formula  symmetry  method  Fermi-level density of states [per eV per atom]
orthorhombic Mg₃Zr₂In₃  Pmmm  DFT-r2SCAN  0.34
orthorhombic La₂Ni₄Cu₅  Fmmm  DFT-r2SCAN  0.42
C15 YIr2  Fd-3m  DFT-r2SCAN  0.52
monoclinic Ce₅AmN₆  C2/m  DFT-r2SCAN  0.87
monoclinic Ag₃ZrBr₂Cl₆  C2/m  r²SCAN+rVV10  0.56
orthorhombic Ti₆Pd₅Sn  Cmmm  DFT-r2SCAN  0.86
triclinic Ti₄TaNb₂  P-1  DFT-r2SCAN  1.42
orthorhombic CaMgIn  Pnma  DFT-r2SCAN  0.57
orthorhombic LaMg₂Bi₂  Cmcm  r²SCAN+rVV10  0.29
cubic HfNi₄Au  F-43m  DFT-r2SCAN  0.62
triclinic La₂MnN₃  P1  DFT-r2SCAN  0.12
orthorhombic Ti₃Mn₄Ge₄  Immm  DFT-r2SCAN  0.54